Calculated properties

At the WC level, Sn3PtSe2S6 (R-3m) (remark: doubtful: it includes the strain energy of another functional's geometry) shows a formation energy referenced to the R-3m phases of Sn3PtS8 and Sn3PtSe8 of 1.922 meV atom⁻¹.